According to r²SCAN, the (010) surface of RuScGe2 (Pbam) (terminated by half a plane of Ru, with 2 Sc beneath) has an isotropic part of the surface stress tensor (positive for tension) of 1.3 N/m.
According to PBE0, a F-on-O substitution adjacent to a Hf-on-Y substitution in C-type yttrium oxide has a (2+/0) charge transition level above the VBM of 5.03 eV, a (0/-) charge transition level above the VBM of 5.80 eV and a (-/2-) charge transition level above the VBM of 5.92 eV.
At the r²SCAN level, the (100) surface of ZnLaSbO (P4/nmm) (ZnLaSbO-terminated, with ZnLaSbO beneath, from the bulk band edges) shows an ionization potential (IP) of 3.4 eV.
According to r²SCAN with HSE06 band edges, interstitial H in CdZnO2 (Pna21) has a (+/0) charge transition level above the VBM of 1.58 eV and a (+/0) charge transition level below the CBM of 0.02 eV.
According to HSE, the (-111) surface of CaCO3 (P-1) (ending in 2 O over O, from the bulk band edges) has an electron affinity (EA) of 0.3 eV.
At the r²SCAN with HSE06 band edges level, a C-on-O substitution in delafossite RhAgO2 (remark: further charges may be stable) shows a (0/-) charge transition level above the VBM of 1.52 eV and a (0/-) charge transition level below the CBM of 0.59 eV.
According to r²SCAN+rVV10 with HSE06 band edges, a S self-interstitial in SrIn2S4 (strontium indium sulfide) (Fddd) (in the growth that favours it most) has a defect formation energy of the +4 charge state for EF at the valence band edge of -0.27 eV, a defect formation energy of the +3 charge state for EF at the valence band edge of -0.68 eV, a defect formation energy of the +2 charge state for EF at the valence band edge of -0.80 eV, a defect formation energy of the +1 charge state for EF at the valence band edge of -0.03 eV, a defect formation energy of the 0 charge state for EF at the valence band edge of 0.81 eV and a defect formation energy of the -1 charge state for EF at the valence band edge of 3.26 eV.
At the r²SCAN+rVV10 with HSE06 band edges level, an O-on-N substitution in FeOCl-type titanium nitride iodide (in equilibrium with the phases into which the crystal would decompose) shows a formation energy with the Fermi level at midgap of -0.19 eV.
At the HSE level, a N-on-C substitution adjacent to a P-on-Si substitution in 3C-silicon carbide (F-43m) shows an E_bind (energy released on pairing) for Fermi energy at the valence band edge of -1.10 eV, an E_bind (energy released on pairing) for Fermi energy at mid-gap of -1.10 eV, an E_bind (energy released on pairing) for Fermi energy at the conduction band edge of -0.59 eV and an E_bind (energy released on pairing) for neutral defects of -0.59 eV.
At the HSE level, the (100) surface of AlScSr2Se5 (Cmc2_1) (terminated by half a plane of AlScSr2Se5, with AlScSr2Se5 beneath, from the bulk band edges) shows an ionization potential (IP) of 5.4 eV.
According to r²SCAN with HSE06 band edges, a Be-on-Al substitution in Al2Se3 (aluminum selenide) (Cc) (site 4a at 0.16 0.4 0.49) (remark: further charges may be stable) has a spectral width of the emission at T = 300 K (e⁻ capture, initial q = 0) of 0.37 eV.
According to r²SCAN, the (110) surface of Ca5As4P4 (C2/m) (ending in P over As, from the bulk band edges) has an ionization potential (IP) of 4.8 eV.
According to r²SCAN+rVV10, the (100) surface of InBiBa2S5 (Cmc2_1) (InBiBa2S5-terminated, with InBiBa2S5 beneath) has a position of filled surface states above the valence band edge of 0.11 eV and an isotropic part of the surface stress tensor (positive for tension) of 0.0 N/m.
At the r²SCAN level, a random solid solution of HfRh1−xCox (x = 0.767) (Pm-3m) shows a heat of mixing of -1.6 meV per atom, an interaction parameter Ω of -0.018 eV per shared site, a net spin moment ms of 0.47 μB/atom, a density of 12.63 g cm⁻³ and a relative excess volume V^E/V_Vegard of 0.4 %.
At the r²SCAN with HSE06 band edges level, Al on Mg's site in MgGa2GeN4 (I-42m) (in the growth that favours it most) shows a defect formation energy of the +1 charge state for EF at the valence band edge of -1.67 eV and a defect formation energy of the 0 charge state for EF at the valence band edge of 1.73 eV.
At the r²SCAN level, the (101) surface of ordered Ba1.5Ca0.5Zn (P4mm) (Zn-terminated, with Zn and Ba beneath and, on the other side, BaCa-terminated, with Ba beneath) shows a mean surface excess energy per unit area of 0.54 J/m² and a mean surface stress (fxx + fyy)/2 (tension positive) of 0.0 N/m.
At the r²SCAN level, a neutral missing Sc atom in RhSc3Si3 (Pnma) (site 4c at 0.1 0.25 0.42, Sc-rich) shows a formation energy of the unrelaxed defect of 3.48 eV and a change in net magnetisation of -1.5 Bohr magnetons.
According to r²SCAN, the (011) surface of Pt2MgCa2 (Immm) (terminated by half a plane of Mg, with Pt beneath) has a surface energy γ of 1.0 J/m².
At the HSE level, the (11-20) surface of Ga3O3(PO4) (R3m) (ending in GaO over O, from the bulk band edges) shows an electron affinity (EA) of 3.9 eV.
According to r²SCAN, the (112) surface of tetragonal cesium bifluoride (F-terminated, with Cs2H2F2 beneath) has a surface energy γ of 0.2 J/m².
According to HSE, Sc on Hf's site next to interstitial Li in monoclinic HfO2 (P21/c) (remark: some electrons of Sc_Hf–Li_i(-1) may be the host's own) has an E_bind (energy released on pairing) for (Sc_Hf–Li_i)[-] formed from Sc_Hf[-] + Li_i[0] of 0.32 eV.
At the r²SCAN+rVV10 level, the (100) surface of GaScSr2Te5 (Cmc2_1) (GaScSr2Te5-terminated, with GaScSr2Te5 beneath) shows an isotropic part of the surface stress tensor (positive for tension) of 0.1 N/m.
At the r²SCAN level, the (010) surface of Sc7AsS5 (Cmcm) (As-terminated, with 2 S and 2 Sc beneath) shows a shift of the outer As atoms toward the vacuum, relative to the slab midplane of -0.67 Å.
According to RPA+ on r²SCAN's orbitals, Al migration by the interstitial mechanism in CaF2 (fluorite-type, charge +3) (remark: 2 of the search's elastic bands or relaxations gave no result, which could hide a lower path; this method missed its lab check) has a migration energy Em for 3D transport of 2.02 eV.